1. amorphous Ga-Zn oxide (Ga:Zn = 5:1), O atom (neighbours Ga at 1.83 Å (which has 4 O), Ga at 1.91 Å (4 O), Zn at 2.00 Å (5 O); 2.59 Å from the defect) at an O vacancy (charge 0; the missing O was bonded to 3 Ga; nearest metals Ga at 1.5 Å, Ga at 1.8 Å, Ga at 2.4 Å, Zn at 3.2 Å and Ga at 3.5 Å): r2SCAN (remark: such values missed their lab check; a learned potential made the glass) quadrupole coupling C_Q of ¹⁷O 6.00 MHz, field-gradient asymmetry η 0.64
2. amorphous In-Ga-Zn oxide (In:Ga:Zn = 3:1:1), O atom (bonded to 4 In; 3.92 Å from the defect) at an O vacancy holding two H (charge +2; as one H on metal and a hydroxyl; the missing O was bonded to 2 In and 1 Ga; nearest metals Ga at 1.7 Å, In at 2.3 Å, In at 2.9 Å, In at 3.3 Å and Zn at 3.4 Å): LAK on r2SCAN geometries (remark: such values missed their lab check; a learned potential made the glass; includes a lasting rearrangement of the glass) quadrupole coupling C_Q of ¹⁷O -1.65 MHz
3. gaseous CrOCl4, name: tetrachlorooxochromium: B2GP-PLYP-D3(BJ)//ωB97X-D3(BJ) (remark: not checked against measurements) vertical ionization energy 11.22 eV
4. the reaction NH3* + I* → NH2* + HI* on Co/Si-terminated CoSi2(110): RPBE//rev-vdW-DF2 (remark: not checked against measurements) reaction energy (each species adsorbed separately) 0.99 eV
5. SiH3Cl* dissociation to SiH3* and Cl* on the Co/Si-terminated CoSi(100) surface with 13.7 preadsorbed Si atoms per nm², lateral cell area: 1.17 nm²: RPBE//rev-vdW-DF2 (remark: the reactant is unbound in this method, so this means little) activation barrier from the adsorbed reactant 0.77 eV
6. polar orthorhombic Pca2_1 phase of HfO2 with 12.5% of its cations replaced by La plane by plane in adjacent planes normal to its a axis and 3.12% of its O sites vacant for charge compensation, Hf28La4O62 supercell, zero stress: r2SCAN (remark: not checked against measurements) mean optical permittivity 4.64
7. C1 Nb1 in Fm-3m, No. 225, interstitial silver (Ag_i) diffusion: optB86b-vdW on r2SCAN geometries (remark: not checked against measurements) migration barrier (in all three dimensions) 3.36 eV, solution energy at the highest saddle (against bulk Ag) 12.06 eV, energy of the true interstitial above the lowest form, where it takes a host atom's site 1.51 eV, migration barrier as a true interstitial, never resting on a host atom's site 1.85 eV
8. HfZrO4 in Pc, Al on Hf's site next to N on O's site, polar orthorhombic phase, Hf and Zr in alternate (001) planes, charge -1, spin 1/2, on the O site with 2 Hf and 1 Zr at a mean 2.11 Å, about C1 symmetry, nucleus: Hf with 6 O at 2.02 to 2.32 Å and 1 N at 2.23 Å, 2.23 Å from the atom with the most spin: DD-PBE0 on HSE06 geometries (remark: this charge is never the stable one) net spin on the atom (in its Voronoi cell) -0.006 electrons
9. Si-N cleavage reaction in silicon nitride wet etching by aqueous OH⁻ (model cluster Si(OH)3-NH2), explicit solvation by 6 further H2O, 1 mol dm⁻³ etchant, by an associative mechanism: LC-ωPBE-D3(BJ)/SMD//B3LYP-D4 (remark: this method missed its lab check) Gibbs energy of the reactant complex relative to the separated reactants (25 °C) -13.5 kJ/mol, Gibbs energy of the first transition state relative to the separated reactants (Si-O forms and 2 H transfers, 25 °C) 33.2 kJ/mol, Gibbs energy of the intermediate relative to the separated reactants (adduct, 25 °C) -11.8 kJ/mol, Gibbs energy of the second transition state relative to the separated reactants (Si-N breaks, 25 °C) -4.5 kJ/mol, Gibbs energy of the product complex relative to the separated reactants (25 °C) -59.9 kJ/mol
10. tetragonal SrTiO3 in I4/mcm, No. 140, substitutional gold on the titanium site (AuTi), charge 0, spin 1/2, about C1 symmetry, nucleus: O with 1 Au at 1.98 Å, 1 Ti at 2.00 Å and 3 Sr at 2.59 to 2.84 Å, 1.98 Å from the atom with the most spin, mean of 2 alike: HSE06 (remark: this charge is never the stable one; some of the distortion may be the host's own) isotropic ¹⁷O hyperfine coupling a -12.4 MHz, axial ¹⁷O hyperfine coupling b (A∥ = a + 2b) -4.91 MHz, quadrupole coupling eQVzz/h of ¹⁷O -9.02 MHz, field-gradient asymmetry η 0.03, net spin on the atom (in its Voronoi cell) 0.025 electrons, net s spin on the atom (in its PAW sphere) 0.002 electrons
11. wurtzite GaN in P63mc, No. 186, complex formed by substitutional manganese on the gallium site and substitutional germanium on the gallium site (MnGa–GeGa), charge 0, spin 5/2, about C1 symmetry, nucleus: Ga with 4 N at 1.91 to 1.96 Å, 3.18 Å from the atom with the most spin, the higher in isotropic coupling's size of 2 such: DD-PBE0 on HSE06 geometries (remark: the isotropic part lacks core polarization) isotropic ⁶⁹Ga hyperfine coupling a 9.47 MHz, axial ⁶⁹Ga hyperfine coupling b (A∥ = a + 2b) 0.65 MHz
12. clean Ir(111) surface, surface Ir atom (bonded to 9 Ir, and to W of the adsorbate; level with the adsorbate-free surface's top heavy atom) beside the adsorbed product of the step W(CO)6 → W(CO)5* + CO*, coverage = 0.98/nm2: r2SCAN ΔSCF on r2SCAN+rVV10 geometries (remark: its lab check passed, but had no case like this; the product may have lower forms) core-level Ir 4f7/2 binding energy (from the Fermi level, calibrated to one measured line) 60.42 eV, core-level Ir 4f7/2 binding-energy shift (relative to the substrate's own line) -0.39 eV, initial-state part of the Ir 4f7/2 shift (relative to the substrate's own line) -0.42 eV, final-state (screening) part of the Ir 4f7/2 shift (relative to the substrate's own line) 0.03 eV
13. Si dangling bond back-bonded to two Si and one O near the HfO2/Si(001) interface, 0.4 Å into the Si from interface 1, the upper (001) face of Si against HfO2, total charge 0, reaction: Si-H + H′2 → Si-H′ + HH′: HSE06 + transition-state theory with a kT/h prefactor (remark: one path at one site in one model; the products have a lower arrangement; this method missed its lab check) log10 of the zero-point-corrected reverse rate per second (at 125 °C) -11.1, log10 of the zero-point-corrected reverse rate per second (at 400 °C) -1.0
14. H-terminated Ge(110) (one H per surface Ge atom), etch step (*Ge)(*GeH)2Ge• + CF3I(g) → (*Ge)(*GeH)2GeI + CF3(g) (the dangling bond taking I from CF3I), 1.36 nm² slab model: r2SCAN+rVV10 (remark: its k-points omit Γ, so the gap may be too wide) highest occupied level of the slab (before the step, relative to vacuum) -4.87 eV, lowest unoccupied level of the slab (before the step, relative to vacuum) -4.05 eV, highest occupied level of the slab (after the step, with any gaseous product gone, relative to vacuum) -5.19 eV, lowest unoccupied level of the slab (after the step, with any gaseous product gone, relative to vacuum) -3.13 eV
15. the aqueous oxidation of the Si-Si bond of SiH(OSiH3)(SiH3)-SiH3 (a cluster model of silicon's native oxide) by H2O2 with F⁻, 3 further explicit waters, etchant at 1 mol/L, its parts already together, multistep oxidation: ωB97M-V/C-PCM//B3LYP-D4 (remark: this method missed its lab check) Gibbs energy barrier at 25 °C (largest rise from the reactants or any minimum reached first) 72.3 kJ/mol, log10 of the Eyring rate per bond in s⁻¹ (25 °C, 1 mol/L of preassociated etchant) 0.1
16. P diffusion along the fcc Rh Σ3[1-10](111) STGB: PBEsol (remark: the same calculation in r2SCAN missed its lab check) activation energy including any defect formation (along [1-10]) 2.29 eV, activation energy including any defect formation (along [11-2]) 2.29 eV, activation energy in the easiest direction minus the bulk's -0.22 eV, activation energy in the easiest direction minus the bulk's, plus the segregation energy -0.30 eV
17. amorphous multicomponent oxide with In, Ga and Zn cations in a mole ratio of 4:1:1, Zn atom (bonded to 4 O; 3.85 Å from the defect) at an O vacancy (charge 0; the missing O was bonded to 3 In and 1 Zn; nearest metals In at 1.9 Å, In at 2.2 Å, Zn at 2.5 Å, In at 2.6 Å and Ga at 3.2 Å): HSE06 on r2SCAN geometries (remark: such values missed their lab check; a learned potential made the glass) quadrupole coupling C_Q of ⁶⁷Zn -32.4 MHz
18. interstitial H in amorphous InGaZnO4 (cooled at 270 K/ps): DD-PBE0 (remark: a learned potential made the glass; the activation energy is too high, to judge by measurements) standard deviation over samples of the long-range migration barrier from the deepest site (charge +1) 0.23 eV
19. H in place of one Ru atom 0.8 Å below the stepped Ru(10-15) surface, H sits at the side of the vacancy, whose formation is included: rev-vdW-DF2 (remark: metastable, as the impurity lies lower away from the site) height of H above the clean surface's top atoms -0.14 Å, displacement of H from the lattice site 1.86 Å, distance from H to the nearest Ru 1.80 Å, Bader charge of H -0.23 e, largest displacement of a host atom 0.08 Å
20. amorphous HfO2 with 6.7 F per nm², C atom (bonded to H and 2 O) of intact adsorbed HCOOH, coverage 0.84 per nm²: r2SCAN+rVV10 (remark: one small patch, and a learned potential made the glass; the surface is metastable, as it has a lower form; at best metastable, as a reacted form is lower; a bond of the surface opens) bond length C-H 1.09 Å, shortest bond length C-O 1.25 Å, longest bond length C-O 1.27 Å, height above the adsorbate-free surface's top heavy atom -0.7 Å
21. reaction Ru(tmm)(CO)3* → Ru(CH2C(CH)CH2)(CO)3* + H* on Al/Ru-terminated RuAl(110), tmm: trimethylenemethane: harmonic transition-state theory on optB88-vdW//rev-vdW-DF2 (remark: the same calculation in rev-vdW-DF2 missed its lab check on barriers; a pose with a barely broken bond is lower) log10 of the forward rate constant in s⁻¹ (200 °C) 9.8, log10 of the forward rate constant in s⁻¹ (300 °C) 10.3, log10 of the forward rate constant in s⁻¹ (400 °C) 10.7
22. the gas-phase silylation BBr3 + SiH2Cl2 → BBr2SiHCl2 + HBr: transition-state theory with Eckart tunneling on r2SCAN-D4//ωB97X-D3(BJ) (remark: not checked against measurements) log10 of the rate constant in cm³ molecule⁻¹ s⁻¹ (100 °C, high-pressure limit) -33.1, log10 of the rate constant in cm³ molecule⁻¹ s⁻¹ (200 °C, high-pressure limit) -29.2, log10 of the rate constant in cm³ molecule⁻¹ s⁻¹ (300 °C, high-pressure limit) -26.7, log10 of the rate constant in cm³ molecule⁻¹ s⁻¹ (400 °C, high-pressure limit) -24.9
23. zinc-blende Si0.5Ge0.5, substitutional vanadium on the silicon site, an ordered alloy, charge -1, spin 1, about Td symmetry, nucleus: Ge with 3 Si at 2.38 to 2.39 Å and 1 V at 2.47 Å, 2.47 Å from the atom with the most spin, mean of 4 alike: r2SCAN on HSE06 geometries net spin on the atom (in its Voronoi cell) -0.037 electrons
24. adsorbed Ag monomer on compressively strained Au(111) (3%, biaxial): r2SCAN+rVV10 (remark: not checked against measurements) hopping diffusion barrier in the easiest direction 0.038 eV
25. bare β-Ga2O3(010), ordered monolayer of the amine C12H27N (R-NH2 → RNH2*, R = dodecyl), 2.91 molecules per nm², 2 per cell: optB88-vdW on rev-vdW-DF2 geometries (remark: this kind of calculation missed its lab check; such changes were mostly too negative; includes a rearrangement of the surface) change in work function on coating (the step in the vacuum level, with no band bending) -1.88 eV
26. β-ZrF4(100) with one extra ZrF4 unit, ligand transfer F* + AlCl(CH3)2 → CH3* + AlFCl(CH3), which hands CH3 to the added Zr atom (originally bonded to 6 F), A = 1.54 nm² per surface cell: RPBE//r2SCAN+rVV10 (remark: not checked against measurements; a surface atom is also pulled from its site; the product has a lower form) reaction energy (from the separated reactants to the separated products) 0.67 eV, desorption energy of the gaseous product 1.10 eV
27. F_O in amorphous In-Ga-Zn-O (In:Ga:Zn = 10:1:1): HISS (remark: a learned potential made the glass; not checked against measurements; the sites that gave a value needn't be typical; some of the neutral vacancies are shallow in r2SCAN, and may ionise in a larger cell) standard deviation over sites of the Fermi level, counted upwards from the conduction band minimum, at which the ion takes two electrons and parts into a neutral O vacancy and a distant ion (charge +1) 0.36 eV
28. wurtzite ZnO in P63mc, interstitial C, charge +1, 1 unpaired electron: PBEsol (remark: from a small supercell, whose images affect the defect strongly) distance from C to O (the nearest O) 1.22 Å, distance from C to Zn (the 2 nearest Zn) 2.01 Å
29. a-In-Ga-O (cation ratio In:Ga = 1:2), O atom (bonded to 1 In and 2 Ga at 1.86 to 2.15 Å), no defects, quench #5: HSE06 on r2SCAN geometries (remark: such values missed their lab check; a learned potential made the glass; the sign means little, as η is near 1) quadrupole coupling C_Q of ¹⁷O 5.12 MHz
30. CH3C(CH3)O on the (111) surface of platinum: detailed balance with unit sticking on r2SCAN+rVV10//rev-vdW-DF2 (remark: the same calculation in rev-vdW-DF2 missed its lab check on binding energies) log10 of the desorption rate constant in s⁻¹ (200 °C) 8.0, log10 of the desorption rate constant in s⁻¹ (300 °C) 9.5, log10 of the desorption rate constant in s⁻¹ (400 °C) 10.5
31. a-In-Zn-O (cation ratio In:Zn = 1:3), O atom (bonded to 1 In and 3 Zn; 2.94 Å from the defect) at an O vacancy (charge +2; the missing O was bonded to 1 In and 3 Zn; nearest metals Zn at 2.3 Å, Zn at 2.3 Å, Zn at 2.5 Å, In at 2.5 Å and Zn at 3.1 Å): r2SCAN (remark: such values missed their lab check; a learned potential made the glass; includes a lasting rearrangement of the glass) quadrupole coupling C_Q of ¹⁷O 2.61 MHz, field-gradient asymmetry η 0.64
32. amorphous multicomponent oxide with In, Ga and Zn cations in a mole ratio of 3:2:1, Ga atom (neighbours O at 1.83, 1.88 and 1.89 Å; H at 1.64 Å; nearest metal In at 3.08 Å; 1.64 Å from the defect) at an O vacancy holding two H (charge +2; as one H on metal and a hydroxyl; the missing O was bonded to 2 In and 2 Ga; nearest metals Ga at 1.7 Å, In at 2.3 Å, In at 2.4 Å, Ga at 2.6 Å and In at 3.5 Å): r2SCAN ΔSCF (remark: not checked against measurements; a learned potential made the glass; without the cell's charged background, about 0.2 eV higher per unit of positive charge) core-level Ga 2p binding-energy shift (relative to its element's mean in the defect-free film) 0.29 eV